Simulation summary

Calculations on the (331) surface plane of half-Heusler BiPdLu (F4̄3m) with r2SCAN+rVV10 yield a surface energy per unit area of 1.49 J/m².